formula; space group; case; method; remark; result
α-quartz SiO2; P3221; interstitial Au; G0W0 from r²SCAN + r²SCAN relaxation energies; "a lower state may be missing; spin-orbit coupling matters here, and is left out; less sure for a partly filled d or f shell; an unsure finite-size correction; the carriers may be the host's own; a charge may not be stable; the host's gap may be too narrow; not converged with the cell's size; not checked against measurements"; (+2/+1) thermodynamic transition level above the valence band edge 1.36 eV
single In atom on freestanding monolayer 1H-TaS2 with a V_Ta defect; -; -; rev-vdW-DF2; "the same calculation in r2SCAN+rVV10 missed its lab check; the highest hop lies on one face, not in the crossing"; "saddle-point energy for passing through, measured from the free-atom limit -2.71 eV; E_f of the penetration transition state (μ_In = bulk In) -0.28 eV; ΔETS for passing through the sheet (ref. adatom on pristine sheet) 0.48 eV"
an isolated pair of neutral Os and Pb atoms; -; lowest electronic state found, classical scattering by the repulsive part of the potential, by centre-of-mass energy; scalar-relativistic CCSD(T); not checked against measurements; "elastic momentum-transfer cross section Qm at 100 eV 6.03 Å²; elastic momentum-transfer cross section Qm at 300 eV 3.99 Å²"
aqueous species Sb(OH)6⁻; -; octahedral, singlet; ωB97M-V/SMD//B3LYP-D4 with 12 explicit outer waters; -; avg. total IAO charge on outer H₂O -0.33 e
neutral hydrolysis of the Ge–N bond of Ge(OH)3-NHGe(OH)3 (a model cluster for the oxidized germanium nitride surface) in water; -; 3 further explicit waters, in pure water, associative path; ωB97M-V/SMD//B3LYP-D4; this method missed its lab check; "electronic energy of the reactant complex relative to the isolated reactants -51.2 kJ mol⁻¹; electronic energy of the Ge–O bond-forming first transition state with respect to the separated reactants -2.2 kJ mol⁻¹; electronic energy of adduct IM1 with respect to the separated reactants -23.2 kJ mol⁻¹; ΔE_elec of transition state TS2 (2-fold H transfer) vs. separated reactants -1.7 kJ mol⁻¹; ΔE_elec of INT2 (adduct) vs. separated reactants -70.9 kJ mol⁻¹; electronic energy of the third saddle point (Ge-N breaking) relative to the separated-reactant limit -48.1 kJ mol⁻¹"
m-TaS3; -; r2SCAN structure, axes b < a < c; LAK + Boltzmann transport with a constant mean free path; "the same calculation in r2SCAN missed its lab check; without dispersion, so weakly bound layers or chains may lie too far apart; so anisotropic that a polycrystal's value can lie far from the mean; numerically unsure, as it hardly conducts in one direction"; apparent carrier concentration from the magnitude of the mean Hall coefficient at 295 K 0.264 ×10²² cm⁻³
Cu (111), bare; -; "reaction Hf(NMe2)4 → Hf(NMe2)3* + NMe2* (Hf(NMe2)4 = tetrakis(dimethylamido)hafnium) at a full inhibitor layer of pyrrole (bound by pyrrole → C4H4N* + ½ H2; 4.0 per nm²), less one molecule per cell,, 1.48 nm² cell"; rev-vdW-DF2//r²SCAN+rVV10; "not checked against measurements; from a constrained structure, not a true saddle; the inhibitors move aside, over an unknown barrier"; "apparent activation energy relative to the separated reactants -0.61 eV; Ea from the adsorbed state 0.36 eV"
gaseous HfCl3(NH2); -; name: amidotrichlorohafnium; ωB97M-V without VV10//ωB97X-D3(BJ); -; molecular dipole moment 2.59 D
low-density a-InGaZnO4 (ρ = 4.75 g/cm³); -; In atom (bonded to 5 O at 2.04 to 2.28 Å), defect-free, quenched sample 2; HSE06 on r²SCAN geometries; "such values missed their lab check, which had only other elements; a learned potential made the glass"; indium-115 quadrupolar coupling C_Q -336 MHz
AlN(0001) with three NH2 and one NH3 per four outermost Al atoms, one on each; -; "C atom (in C4HF5; bonded to 2 F and C, and to N of the surface) of reacted hexafluorobutadiene (split into C4HF5 (with H from the slab, on N) and F (with no bond to the surface)), coverage 1.00 per nm²"; PBEsol ΔSCF on r²SCAN+rVV10 geometries; "its lab check passed, but had no case like this; the slab has an unscreened polarization field; the slab's own field lowers the top's lines by roughly 0.55 eV against the substrate's; other products may be lower"; EB(C 1s) (adsorbate-free surface E_vac = 0, calibrated to one experimental line) 293.69 eV
CCCHCHCCC* dissociation into CCHCHCC* and C2* on Ru(0001); -; -; harmonic transition-state theory on RPBE//rev-vdW-DF2; the barrier may be too low, as DFT didn't follow the whole path; "log₁₀ of the forward rate constant kf (s⁻¹) at 200 °C 2.4; log₁₀ of the forward rate constant kf (s⁻¹) at 300 °C 4.3; log₁₀ of the forward rate constant kf (s⁻¹) at 400 °C 5.6; log10 of the reverse reaction rate per site in s⁻¹ at unit coverages and 300 °C 3.4"
a Si dangling bond (backed by three C) near the interface of Al2O3 on 4H-SiC(0001); -; 0.9 Å into the 4H-SiC from interface 1, the Si face, (0001), of 4H-SiC against Al2O3, total charge +1, reaction: Si-H + H on an anion → bare Si + H2; r²SCAN; "one path at one site in one model; the end was held apart, and is no minimum; the H2 is bound to the site; the same calculation in HSE06 missed its lab check"; reaction energy, ΔE 1.18 eV
hydroxylated hexagonal La2O3(0001), with 10.0 OH per nm²; -; "reaction O-HfCl3* + H2O → O-HfCl2(OH)* + HCl (co-reactant's ligand exchange; following O-H* + HfCl4 → O-HfCl3* + HCl; the grafted Hf is bonded to one O and two OH of the surface), 1.20 nm² cell"; r²SCAN+rVV10; -; "difference in zero-point energy between the transition state and the adsorbed state -0.03 eV; ZPE correction to the transition state energy, referenced to the separated reactants 0.07 eV; ZPE correction to the adsorption energy of the unreacted adsorbed state 0.10 eV; zero-point vibrational energy (ZPVE) correction to the reaction energy between separated reactants and separated products -0.08 eV"
4H-SiC; P63mc; Ge migration by the vacancy mechanism, path: the lowest for long-range travel within one plane, on Si's site, paired with a vacancy of Si, charge -2; PBEsol; "a rival form or path lies close; the pair may not be bound; not checked against measurements"; activation volume for migration (positive when the barrier increases with pressure) -1.4 Å3
gaseous TaHCl2; -; name: dichlorohydridotantalum; binary-encounter-Bethe (BEB) theory on Hartree-Fock orbitals with an ωB97M-V threshold; "not checked against measurements; Hartree-Fock's electronic state may differ from DFT's"; "total ionisation cross section σ_ion for 70 eV electrons 11.2 Å²; total ionisation cross section σ_ion for 100 eV electrons 10.7 Å²; total ionisation cross section σ_ion for 200 eV electrons 8.28 Å²; total ionisation cross section σ_ion for 500 eV electrons 4.77 Å²; total ionisation cross section σ_ion for 1000 eV electrons 2.87 Å²"
aqueous half-reaction [Ti(OH)4(H2O)2] + H⁺ + e⁻ ⇌ [Ti(OH)3(H2O)3]; -; -; r²SCAN-D4/SMD//B3LYP-D4 with 12 explicit outer waters; the method's mean absolute error on like measurements is 0.30 V; standard reduction potential vs. SHE -0.63 V
an adlayer of NO on Si-terminated Mo5Si3(110); -; 1.01 nm² cell; RPBE//rev-vdW-DF2; "not checked against measurements; the surface itself rearranges"; "adsorption energy per adsorbate averaged over the adlayer, 9.9 per square nanometre, negative if bound -1.15 eV; adsorption energy per adsorbate averaged over the adlayer, 10.9 per square nanometre, negative if bound -1.08 eV"
rutile TiO2 with 2 Ga for Ti and 1 O vacancy in 8 formula units; -; lowest arrangement found, (110) film clamped to the lattice of RuO2, space group P1, the ideal rutile cell's axes a ≤ b; LDA; "the same calculation in PBEsol on the r2SCAN+rVV10 structure missed its lab check; for one orientation of the dopants"; "ε∞,aa 6.17; ε∞ along b 6.31; ε∞ (E ∥ c) 7.03"
the 180° domain wall on (21-30) in wurtzite Al0.750Ga0.250N; -; an IDB* with a kink every 2½ cells, whose step moves those kinks, one random arrangement of 216 sites; LDA on r²SCAN+rVV10 geometries; not checked against measurements; areal energy density of the domain wall 326 mJ/m²
gas-phase dissociation AlCl2(OPh) → AlCl2 + OPh; -; -; ωB97M-V//ωB97X-D3(BJ); not checked against measurements; bond strength (BDE, 0 K) 4.14 eV
(110) TiSi2 surface; Fddd, orthorhombic; C54 structure, axes b < a < c, 16.5 Å slab, relaxed in the 1×1 cell, cut between atomic planes 0.72 Å apart, with Si outermost on both sides, for the outermost Si atom; r²SCAN; r2SCAN probably overstates the clean faces' magnetism; "outward displacement from the ideal bulk position 0.07 Å; in-plane displacement from the bulk position 1.95 Å; Bader effective charge Q -0.56 e; shortest Si-Si interatomic distance 2.375 Å"
clean NiSi(010) (Pnma setting, b the shortest axis); -; "surface Si atom (bonded to 4 Ni and Si, and to I of the adsorbate; level with the adsorbate-free surface's top heavy atom; one of 2 alike) beside intact adsorbed SiH2I2, coverage 0.89 per nm²"; r²SCAN+rVV10; "the thin slab distorts; the surface is metastable, as it has a lower form; partly dissociated, with a bond stretched by over 18%; at best metastable, as a reacted form is lower"; "shortest Si–Ni bond length 2.25 Å; max. Si-Ni bond distance 2.40 Å; bonded Si–Si distance 2.44 Å; Si–I bond length to the adsorbate 2.70 Å"
cyclic adsorbate CH2CH2CH2CH2CH2CH2 on the Si termination of TiSi(210) (lattice constants a > c > b); -; -; optB88-vdW//rev-vdW-DF2; the same calculation in rev-vdW-DF2 missed its lab check; "energy of adsorption (negative = exothermic) -0.69 eV; formation energy referenced to gas-phase CH4 and H2 3.14 eV"
dissociative ionization of gaseous As(SiH3) to As + SiH3⁺ + 2 e⁻ by electron impact; -; -; ωB97M-V//ωB97X-D3(BJ); not checked against measurements; 0 K thermochemical threshold energy 10.46 eV